Compound & Symmetry & Theory & Remark & Result \\
\hline
Pb2ScTaO6 & P4/mmm & PBEsol & doubtful & hole effective mass (harmonic mean over directions) 0.487 m_e \\
CsCl-type LaCd & - & BEEF-vdW & without LO-TO splitting & highest phonon wavenumber at q = 0 (without LO–TO splitting) 95 cm⁻¹ \\
β-HfNBr & R$\bar{3}$m & HSE06+D3(BJ) & - & calculated electronic band gap 2.74 eV \\
cubic TaRu$_2$Ge & Fm$\bar{3}$m & r2SCAN & - & mean distance to the closest neighbouring atom 2.670 Å; cell parameter a 6.165 Å; mean bond length between the Ta site and its 8 nearest neighbours 2.670 Å \\